Simulation summary

[HSE06-D3(BJ)//r2SCAN+rVV10 with a CCSD(T) cluster correction] H-terminated Si(100)-(2×1) (one H per dimer atom), etch step (*O)(*Si)(*SiH)SiF + HF(g) → (*Si)(*SiH)SiF2···*OH (HF adding across the Si-O back bond; O inserted in one of its back bonds), 1.18 nm² cell (remark: not checked against measurements): initial-state adsorption energy E_ad (negative for binding) = -0.33 eV, relative energy of the product (separated reactants = 0) = 0.59 eV
[HSE06-D3(BJ)//r2SCAN+rVV10] β-Si₃N₄(0001) with surface densities of 6.0 NH₂/nm² and 6.0 NH/nm², etch step (*N)2(*NH)Si(NH2) + HF(g) → (*N)2SiF(NH2)···*NH2 (HF adding across the Si-N back bond (to *NH), with a neighbouring group of the surface as the proton's relay), 1.50 nm² cell (remark: not checked against measurements): binding energy of the reactant on the surface before reaction (negative if bound) = -0.72 eV, energy of reaction, separated reactants to product = 0.41 eV
[HSE06-D3(BJ)//r2SCAN+rVV10] Si0.5Ge0.5(100)-(2×1), with one F on each dimer atom, etch step F2(g) → F (on a further Ge) + F (on the site's own Ge), with none of the surface's bonds parted (the first reaction of F2 near the Ge-Si dimer bond of (*Ge)2(*SiF)GeF), 1.22 nm² cell (remark: not checked against measurements; one random arrangement of the alloy): binding energy of the reactant on the surface before reaction (negative if bound) = 0.00 eV
[HSE06-D3(BJ)//r2SCAN+rVV10] (101) surface of α-cristobalite SiO₂ with 4.9 Q³ silanols per nm², reaction O-H* + TiF4 → O-TiF3* + HF (first ligand exchange), 1.63 nm² cell (remark: not checked against measurements): reactant E_ad (negative for exothermic adsorption) = -1.00 eV, ΔE_rxn (separated reactants → separated products) = -0.18 eV, final-state energy with the by-product desorbed, referenced to the isolated reactants (best site found) = -0.25 eV, energy change on going from infinitely separated reactants to surface-bound products, before any desorb = -0.79 eV, energy required to desorb the gaseous product = 0.61 eV
[ωB97M-V//r2SCAN+rVV10] LaF₃(0001), ligand transfer F* + SiCl4 → Cl* + SiFCl3, which hands Cl to a top La atom (originally bonded to 9 F; already with 1 Cl in place of as many F), 1.33 nm² cell (remark: not checked against measurements): binding energy of the reactant on the surface before reaction (negative if bound) = -0.68 eV
[rev-vdW-DF2//r2SCAN+rVV10] amorphous HfO2 with 6.7 OH per nm², etch step *Hf + *OH + HF(g) → *Hf-F + H2O(g) (HF turning OH into H2O), 1.19 nm² cell (remark: not checked against measurements; one patch of a glass that a learned potential made): binding energy of the reactant on the surface before reaction (negative if bound) = -0.91 eV, energy of the separated products relative to the separated reactants, at the most favourable site found = -0.72 eV
[RPBE//r2SCAN+rVV10] hydroxyl-covered α-Al₂O₃(0001) surface bearing 15.3 bridging OH groups nm⁻², reaction O-H* + SiMe3Cl → O-SiMe3* + HCl (first ligand exchange), 1.37 nm² cell (remark: not checked against measurements): pre-reaction adsorption energy, negative when bound = 0.18 eV, ΔE_rxn from the separated reactants to the separated products = 1.26 eV, best-site reaction energy including product desorption, from separated reactants to separated products (best of the sites found) = 1.14 eV
[RPBE//r2SCAN+rVV10] 4H-SiC(0001) with bilayer steps and an adsorbed H layer, reaction CH4(g) + H* → CH3* + H2(g) (exchange with a surface group; the two bonds swap partners) at a surface C atom at a step's edge, 2.62 nm² cell (remark: not checked against measurements): pre-reaction adsorption energy, negative when bound = 0.07 eV, ΔE_rxn from the separated reactants to the separated products = 1.54 eV
[ωB97M-V//r2SCAN+rVV10] non-crystalline HfF₄, ligand transfer F* + HCl → Cl* + HF, which hands Cl to a top Hf atom (originally bonded to 6 F), 1.39 nm² cell (remark: not checked against measurements; one site of one small amorphous model): binding energy of the reactant on the surface before reaction (negative if bound) = -0.51 eV, ΔE_rxn (separated reactants → separated products) = 0.17 eV, E(adsorbed products) − E(separated reactants) = -0.41 eV, energy change on desorption of the gaseous product = 0.58 eV